Computed values

MACE-MPA-0+D3(BJ) (machine-learned potential) gives In2Ga2AsP3 (R3m, #160) a formation energy of -0.24 eV/atom. r2SCAN+D3(BJ) gives Cd2Sn2AsP3 (Pc, #7) (remark: doubtful: it includes the strain energy of another functional's geometry) a formation energy of -0.14 eV/atom.